crystal, symmetry, case, theory, remark, result
short-circuited capacitor of tetragonal P4mm PbTiO3(001) with Rh-terminated RhAl(001) electrodes, -, "abrupt interfaces, CsCl-type RhAl strained to match a single-domain, TiO2-terminated film of 17 cation planes", r²SCAN+rVV10, "not checked against measurements; the electrode is strained by up to 7.8%; carriers spilled into the film in r2SCAN+rVV10, so barriers and fields reflect a pinned band edge, not the interface", P⊥(mid-film)/P⊥(bulk) 82 %
dissociative electron capture by gaseous FeH2(CO)4 to give FeH(CO)4⁻ and atomic hydrogen, -, -, ωB97M-V//ωB97X-D3(BJ), not checked against measurements; far from the other functionals; the double hybrid and the other functionals disagree, 0 K thermochemical limit for the reaction 0.54 eV
wurtzite GaN, P63mc, "Si on Ga's site next to a vacancy of Ga, charge 0, spin 1, about C1 symmetry, nucleus: N with 3 Ga at 1.92 to 1.93 Å, with the most spin", r²SCAN on HSE06 geometries, the ground state is unsure, ¹⁴N quadrupole coupling constant e²qQ/h 3.72 MHz; net spin within the atom's Voronoi cell 0.792 electrons
"aqueous conversion of [Zn(C4H2O4)(H2O)5] (octahedral, singlet, ligand bound by 1 carboxyl O) to [Zn(C4H2O4)(H2O)3] (trigonal bipyramidal, singlet, ligand bound by 2 carboxyl O)", -, "balanced by liquid water; ligand, in any protonation state: maleate", r²SCAN-D4/SMD//B3LYP-D4 with no outer waters, not checked against measurements, standard ΔG at 25 °C 6.6 kJ mol⁻¹
the product complex of the gas-phase protolysis MoCp(CO)2(NO) + HI → MoI(CO)2(NO) + CpH, -, singlet, ωB97X-D3(BJ), -, ΔS with respect to the free reactants at 298 K and 1 bar -151.2 J/(mol K); q_Hirshfeld (first reactant fragment) 0.26 e
amorphous In-Ga-Zn oxide (In:Ga:Zn = 2:1:1), -, "O atom (bonded to 1 In and 2 Ga; 3.40 Å from the defect) at interstitial H (charge -1; as a hydroxyl; nearest metals Zn at 2.5 Å, Zn at 2.6 Å, In at 2.6 Å, In at 2.8 Å and Ga at 2.8 Å)", r2SCAN meta-GGA, "such values missed their lab check; a learned potential made the glass; metals trap two of the electrons, and in HSE06 such forms are almost never as stable as charge +1; includes a lasting rearrangement of the glass", ¹⁷O quadrupolar coupling constant C_Q 5.76 MHz; quadrupole asymmetry parameter η 0.42
gas-phase reaction CoCp(CO) + Si(OH)2(OSiH3)2 → CoH(OSi(OH)(OSiH3)2)Cp(CO), -, second reactant: a molecular model of a geminal silanol; surface modeled: silica, r²SCAN-D4//ωB97X-D3(BJ), not checked against measurements, activation enthalpy at 298 K relative to the separated reactants on the triplet surface 82.4 kJ mol⁻¹
the reaction CH2NH* → CH2* + NH* on Si/Ti-terminated C54-TiSi2(131) (axes a < b < c), -, -, optB88-vdW//rev-vdW-DF2, the same calculation in rev-vdW-DF2 missed its lab check, forward activation barrier from the adsorbed reactant 1.09 eV; transition-state energy relative to the gas-phase reactant -1.15 eV
a 4-atom Ta cluster on Ti(0001), -, "lowest form found, unreacted with the surface", GGA-PBEsol, the same calculation in r2SCAN+rVV10 missed its lab check; the program warned about an electronic state; the slab's magnetism may be an artefact, "Eb = [n E_adatom/slab − E_cluster/slab − (n − 1) E_slab]/n 1.08 eV; detachment energy of one atom to an isolated adatom 1.14 eV; energy per atom above the bulk-metal reference 0.99 eV; Eb/n relative to isolated gas-phase atoms (positive = bound) 7.95 eV; fragmentation energy, N → 2 + 2 atoms, both fragments adsorbed 1.86 eV"
product complex of the gas-phase silylation MoH2Cp2 + SiH4 → MoH2(SiH3)Cp + CpH, -, multiplicity: singlet, ωB97X-D3(BJ), -, ΔS with respect to the free reactants at 298 K and 1 bar -147.6 J/(mol K); internuclear distance R(C–Si) of the additional bond between the two reactant fragments 2.66 angstrom; Mayer bond order of the additional C–Si bond between the two reactants 0.18; internuclear distance R(H–Si) of the additional bond between the two reactant fragments 1.99 angstrom; Mayer bond order of the additional H–Si bond between the two reactants 0.22; q_Hirshfeld (first reactant fragment) 0.13 e
N on O's site in amorphous Ga-Zn oxide (Ga:Zn = 1:5), -, "at an O site originally bonded to Zn at 1.90 Å, Zn at 1.95 Å, Zn at 1.99 Å, Zn at 2.06 Å, Fermi level at the conduction band minimum, against ½N2 and ½O2", HISS, "a learned potential made the glass; not checked against measurements, and a related check on crystals missed; a single hole may be bound too weakly; one site in one model", "defect formation energy, q = 0 4.69 eV"
Zr-alloyed anatase TiO2 with 1 Zr on the Ti sublattice per 8 formula units, -, "monodomain epitaxial (101) film, misfit strain 0%, P-42m symmetry, ideal anatase cell setting, at 0 K and constant strain", GGA-PBEsol, the same calculation in r2SCAN+rVV10 missed its lab check; r2SCAN+rVV10 missed a lab check of how strain shifts anatase's soft mode, "induced polarization along the film normal at E = 1 MV/cm (softer bias polarity) 6.63 μC/cm²; stored energy density U (E = 1 MV/cm, out of plane, softer polarity) 3.11 J/cm³"